DD-RSH-CAM run on ordered Ga0.875Al0.125As (No. 216), magnesium in an interstitial position, atomically ordered alloy finished: d_min(Mg–As), q = +2 = 2.53 angstrom